Computed values

Q: What does r²SCAN give for AgAl3 in R-3m?
A: The average Bader volume of Ag is 19.2 Å^3 and the average Bader volume of Al is 15.3 Å^3.

Q: What does r²SCAN+rVV10 give for C22H12S2 in P1?
A: The average Bader volume of C is 10.8 Å^3, the average Bader volume of H is 6.5 Å^3 and the average Bader volume of S is 23.7 Å^3.